Pd2Si on GaP(001) / r2SCAN / interface energy 1.05 J/m²
Ge(100) with an ErSi overlayer / r2SCAN / interface energy -0.139 J/m²
Cr3Si on ZnSe(110) / r2SCAN / interface energy 2.34 J/m²
In on CdSe(0001) / r2SCAN / interface energy -0.0670 J/m²